DFT results

We ran PET-MAD-S 1.6 (machine-learned potential) on Ta8BP3 [P422] and found that its bulk modulus K is 219 GPa.
We ran PBEsol on ordered Cd0.2Zn0.8S [Imm2] and found that its bulk modulus K is 75 GPa.